DFT results

1. KCrO₃Cl in P2₁/c, monoclinic, mobile holes (h⁺): r²SCAN with spin–orbit coupling (remark: The holes are so heavy that they may hop rather than move in bands, which the calculation assumes) thermopower S with 1e+18 carriers/cm³ at 600 K 803 μV/K, thermopower S with 1e+19 carriers/cm³ at 600 K 605 μV/K, thermopower S with 1e+20 carriers/cm³ at 600 K 406 μV/K, thermopower S with 1e+21 carriers/cm³ at 600 K 202 μV/K
2. zircon-type HoVO₄, mobile holes (h⁺): r²SCAN with spin–orbit coupling thermopower S with 1e+18 carriers/cm³ at 600 K 824 μV/K, thermopower S with 1e+19 carriers/cm³ at 600 K 626 μV/K, thermopower S with 1e+20 carriers/cm³ at 600 K 428 μV/K, thermopower S with 1e+21 carriers/cm³ at 600 K 239 μV/K